DFT results

At the PBE level, alpha-Ga2O3 in R-3c (biaxial ε∥ = +1%, (0001) plane) shows a hole mass (harmonic mean over directions) of 1.516 m_e, an energy relative to the unstrained cell of 2.466 meV/atom and a mean in-plane stress, positive in tension of 4.157 GPa.
At the MS2 level, ZnSiN2 in R3m (under 10 GPa pressure) shows a hole mass (harmonic mean over directions) of 0.635 m_e.
According to PBEsol+D3(BJ), Al5C3N in P63mc has a hole mass (harmonic mean over directions) of 0.853 m_e.
At the PBE level, W2MoO9 in P-3m1 (-1.6% [0001] uniaxial strain) (remark: doubtful: the gap is so narrow that the bands may be inverted) shows a hole mass (harmonic mean over directions) of 1.671 m_e.
At the WC level, TiSiC2 in P3m1 (remark: doubtful) shows a hole mass (harmonic mean over directions) of 0.701 m_e.
At the r2SCAN+rVV10 level, NaCaLaCl6 in P312 shows a hole mass (harmonic mean over directions) of 1.701 m_e.
At the PBE+D3(BJ) level, SnCdO2 in P21/m shows a hole mass (harmonic mean over directions) of 0.909 m_e.
According to PBEsol, γ-LiAlO2 ((001) biaxial strain, ε∥ = +1%, ε⊥ = 0) has a hole mass (harmonic mean over directions) of 2.529 m_e, an energy relative to the unstrained cell of 1.032 meV/atom and a mean in-plane stress, positive in tension of 2.030 GPa.
At the PBE level, SiSn in P3m1 (biaxial ε∥ = -0.5%, (0001) plane) (remark: doubtful: the gap is so narrow that the bands may be inverted) shows a hole mass (harmonic mean over directions) of 0.075 m_e.
At the PW91 level, matlockite (PbFCl) (remark: doubtful) shows a hole mass (harmonic mean over directions) of 1.481 m_e.
At the PBE+D3(BJ) level, WMoSe2Te2 in P3m1 (biaxial ε∥ = -0.5%, (0001) plane) shows a hole mass (harmonic mean over directions) of 1.085 m_e, an energy relative to the unstrained cell of 0.736 meV/atom and a mean in-plane stress, positive in tension of -0.954 GPa.
At the LDA level, MgAl2SnO6 in R32 (under 12 GPa pressure) shows a hole mass (harmonic mean over directions) of 0.726 m_e.